First-principles data

HSE run on AlGeTe3 (#162) finished: calculated band gap = 1.66 eV
HSE run on LaNaO2 (#141) finished: calculated band gap = 4.62 eV
r²SCAN run on Na3Mg2Ga9 (Immm) finished: calculated band gap = 0.00 eV
HSE run on BaF5Y (#15) finished: calculated band gap = 9.58 eV